prereactive complex in the gas-phase abstraction reaction of H atoms with WF<sub>6</sub> forming WF<sub>5</sub> and HF, doublet; ωB97M-V//ωB97X-D3(BJ) (remark: not checked against measurements; strong spin-orbit coupling is left out); enthalpy relative to the separated reactants at 298 K 0.8 kJ/mol
amorphous SiO<sub>2</sub> surface at a coverage of 4.1 OH per nm², Zr atom (in C8H26N4Zr; bonded to 4 N, and to 2 O of the surface) of reacted Zr(NMe2)4 (turned into C8H26N4Zr (with H2 from the slab, on O)), coverage 0.69 per nm²; r2SCAN+rVV10 (remark: one small patch, and a learned potential made the glass; the surface is metastable, as it has a lower form; other products may be lower); Zr-N bond length (min) 2.05 angstrom; maximum bond distance r<sub>max</sub>(Zr–N) 2.43 angstrom; shortest Zr(adsorbate)–O(surface) bond length 2.10 angstrom; maximum Zr–O bond distance to the substrate 2.35 angstrom; z coordinate relative to the highest non-hydrogen atom of the slab without adsorbate 0.9 angstrom
protolytic cleavage of a ligand from TiBr<sub>4</sub> by (CH<sub>3</sub>)<sub>3</sub>CNH<sub>2</sub> yielding Ti((CH<sub>3</sub>)<sub>3</sub>CNH)Br<sub>3</sub> and HBr in the gas phase; PBE0-D3(BJ)//ωB97X-D3(BJ) (remark: the same calculation in ωB97M-V missed its lab check on activation energies); activation enthalpy at 298 K relative to the separated reactants on the singlet surface 37.8 kJ/mol
phosphosilicate glass (PSG) with P:Si = 1:8 (Si<sub>32</sub>P<sub>4</sub>O<sub>74</sub> model), one Ar atom, at one cell's bottleneck, in a ring of 9 Si and 9 O atoms, centred 1.56 Å from the nearest atom of the undisturbed glass, closest contact Ar to O 2.63 Å; r2SCAN+rVV10 (remark: the glass is a bond-switching model); hop length 3.8 angstrom; Δr<sub>max</sub> of the glass atoms (initial to final state of the jump) 1.6 angstrom; energy barrier for that single jump from its higher-energy side at coarser settings 0.70 eV; activation energy for that single hop out of the deeper well (coarser computational settings) 1.23 eV
dissociation of rearranged AlOCl2⁺ into AlCl2 and O⁺ in the gas phase; ωB97M-V//ωB97X-D3(BJ) (remark: not checked against measurements; unsure, as CCSD(T) disagrees); ΔE<sub>diss</sub>(0 K) 8.21 eV
SiH<sub>3</sub>Cl/RhSi(011) (MnP-type, Si-terminated, axes b < a < c); detailed balance with unit sticking on r2SCAN+rVV10//rev-vdW-DF2 (remark: the same calculation in rev-vdW-DF2 missed its lab check on binding energies; some starts fell apart, so it may be short-lived); log10 of the desorption rate constant in s⁻¹ at 200 °C 8.9; log10 of the desorption rate constant in s⁻¹ at 300 °C 10.1; log10 of the desorption rate constant in s⁻¹ at 400 °C 10.9
amorphous In-Ga-Zn oxide (In:Ga:Zn = 2:1:2), In atom (bonded to 5 O; 3.68 Å from the defect) at an O vacancy (charge 0; the missing O was bonded to 1 In, 1 Ga and 1 Zn; nearest metals Ga at 1.6 Å, Zn at 1.6 Å, In at 2.0 Å, In at 3.5 Å and Ga at 3.6 Å); DFT (r2SCAN) (remark: such values missed their lab check, which had only other elements; a learned potential made the glass); ¹¹⁵In quadrupole coupling C_Q (eQV_zz/h) -162 MHz; η<sub>Q</sub> 0.85
a free-standing (11-20) film of 6 cation layers cut from α (corundum, R-3c) Al2O3, indexed on a 4.8 × 4.8 × 13.0 Å cell, with 4 HF taken up on each face per 36 Å² cell; PBEsol on r2SCAN+rVV10 geometries (remark: not checked against measurements; some molecules are loosely bound and turn easily; sensitive to the arrangement of H); absolute vacuum-level difference between the two surfaces 0.01 eV
amorphous InGaZnO4 of low density (5.53 g/cm³), In atom (bonded to 5 O; 3.59 Å from the defect) at interstitial H (charge -1; as a hydroxyl; nearest metals Zn at 2.4 Å, Zn at 2.5 Å, Zn at 2.7 Å, In at 3.2 Å and Ga at 3.3 Å); DFT (r2SCAN) (remark: such values missed their lab check, which had only other elements; a learned potential made the glass; it may ionize in a larger cell; metals trap two of the electrons, and in HSE06 such forms are almost never as stable as charge +1; includes a lasting rearrangement of the glass); ¹¹⁵In quadrupole coupling C_Q (eQV_zz/h) 198 MHz; η<sub>Q</sub> 0.25
clean (111) surface of iridium, C atom (bonded to 3 H and N; one of 6 alike) of intact adsorbed ZrCp(NMe2)3, coverage 0.98 per nm²; RPBE ΔSCF on r2SCAN+rVV10 geometries (remark: not checked against measurements; at best metastable, as a reacted form is lower); ΔBE(C 1s) vs. C bonded to 3 H and N in CpZr(NMe2)3(g), after adding the work function Φ of the adsorbate-free surface -0.21 eV
first transition state in the aqueous oxidation of the Ge-Si bond of Ge(SiH3)(OH)2-SiH3 (a cluster model of SiGe) by H2O2, 1 further explicit water, etchant at 1 mol/L, multistep oxidation; at this point: Si-O forms and 2 H transfers; ωB97M-V/SMD//B3LYP-D4; Wiberg bond index of the Ge–Si bond to the leaving group 0.89; IAO net charge q(Ge) of the central atom 0.78 e; IAO-derived partial atomic charge on the Si being displaced 0.56 e
a-Si<sub>3</sub>N<sub>4</sub> with 4.3 NH<sub>2</sub>/nm² and 4.3 NH/nm², H2 adsorbed on a full inhibitor layer of benzenethiol (bound by PhSH + NH2* → C6H5S* + NH3; 3.4 per nm²), 1.16 nm² cell; HSE06-D3(BJ)//r2SCAN+rVV10 (remark: r2SCAN+rVV10 missed its lab check on layers' densities and losses; one patch of a glass that a learned potential made; the slab has a lower form); molecular ΔE<sub>ads</sub> (negative for binding) -0.08 eV
WCl5 adsorbed on Ru(0001), with a quarter layer of O in hcp hollows (2×2), coverage 0.99 per nm², intact; r2SCAN+rVV10; slab deformation energy 0.27 eV; adsorbate preparation energy 2.03 eV; interaction energy (E<sub>int</sub>) of the distorted fragments, adsorbate and surface -6.04 eV; E<sub>c</sub>^nl contribution to E<sub>ads</sub> -0.94 eV; change in zero-point energy upon adsorption 0.03 eV; highest harmonic vibrational frequency of the adsorbate 368 cm^-1
amorphous In-Ga-Zn oxide (In:Ga:Zn = 1:2:1), Ga atom (bonded to 5 O; 3.25 Å from the defect) at an O vacancy holding one H (charge -1; as H on metal; the missing O was bonded to 1 In, 1 Ga and 1 Zn; nearest metals Ga at 1.7 Å, In at 2.1 Å, Zn at 2.5 Å, Ga at 2.9 Å and Ga at 3.1 Å); HSE06 on r2SCAN geometries (remark: such values missed their lab check; a learned potential made the glass; it may ionize in a larger cell; metals trap two of the electrons, and in HSE06 such forms are almost never as stable as charge +1); ⁷¹Ga quadrupole coupling constant (C_Q) 8.8 MHz
gaseous MeOH, name: methanol; B2GP-PLYP-D3(BJ)//ωB97X-D3(BJ); vertical IE 11.04 eV; adiabatic ionization energy (AIE) 10.72 eV
reaction Co(CH3C(O)CHC(CH2)O)(acac)2* → Co(acac)2* + CH3C(O)CHC(CH2)O* on Si-terminated CoSi2(111), acac: acetylacetonate; rev-vdW-DF2 (remark: this method puts whole depositions too far uphill); ΔE<sub>r</sub> (each adsorbed species calculated separately) -0.67 eV
single F-for-O substitution in an amorphous oxide with cation composition In:Ga:Zn = 3:1:2; DD-PBE0 (remark: a learned potential made the glass; not checked against measurements; some sites trap no further electrons; some of its traps are shallow in r2SCAN, and may ionise in a larger cell); standard deviation among sites of the thermodynamic charge transition level (+1/-1) 0.33 eV
acetic acid adsorbed on hydroxylated bixbyite Y2O3(111), with 3.1 bridging OH per nm², coverage 0.52 per nm², reacted: split into C2H3O2 (on Y) and H (on O), 1 O-H bond opened; RPBE-D3//r2SCAN+rVV10 (remark: not checked against measurements; other products may be lower); reactive adsorption energy from the gas (negative if exothermic) -2.26 eV
bismuth adatom on copper (100), unreacted with the surface; r2SCAN+rVV10 (remark: this method missed its lab check); adatom adsorption energy vs. free atom, sign chosen so that positive means bound 3.38 eV
intermediate formed when ZrF<sub>4</sub> undergoes gas-phase ligand exchange with Al(CH<sub>3</sub>)<sub>2</sub>Cl to yield ZrClF<sub>3</sub> and Al(CH<sub>3</sub>)<sub>2</sub>F, singlet, with both the old and the new bonds; r2SCAN-D4//ωB97X-D3(BJ) (remark: not checked against measurements); enthalpy relative to the separated reactants at 298 K -125.2 kJ/mol
monoclinic HfO<sub>2</sub> [P2<sub>1</sub>/c], Hf-site Mo (Mo<sub>Hf</sub>), charge 0, spin 1, about C1 symmetry; hybrid DFT (HSE06); total net spin on hafnium atoms 0.04 electrons; total net spin on molybdenum atoms 1.64 electrons; total net spin on oxygen atoms 0.33 electrons
interstitial H in amorphous In-Ga oxide (In:Ga = 1:1), 180-atom sample no. 6; DFT (r2SCAN) (remark: a learned potential made the glass; the activation energy is too high, to judge by measurements); minimax barrier for long-range diffusion starting at the lowest-energy site, charge state +1 1.45 eV
elementary step Al(CH3)3* + RhCl3* → Al(CH3)3Cl* + RhCl2* on Al/Rh-terminated RhAl(110); harmonic transition-state theory on RPBE//rev-vdW-DF2 (remark: a pose with a barely broken bond is lower; close to its periodic image, so may depend on the cell's size; further bonds break past the saddle); log10 of the reverse reaction rate per site in s⁻¹ at unit coverages and 300 °C 5.7
dissociation of adsorbed SiCl2CH3 into SiClCH3* and Cl* on Si-terminated t-MoSi2(112) (tetragonal); harmonic transition-state theory on rev-vdW-DF2 (remark: this method missed its lab check on barriers; no saddle, as the path falls straight to the products); log10(k<sub>1</sub>/s⁻¹), forward step, T = 200 °C 8.3; log10(k<sub>1</sub>/s⁻¹), forward step, T = 300 °C 9.0; log10(k<sub>1</sub>/s⁻¹), forward step, T = 400 °C 9.4; log10 of the reverse reaction rate per site in s⁻¹ at unit coverages and 300 °C 6.5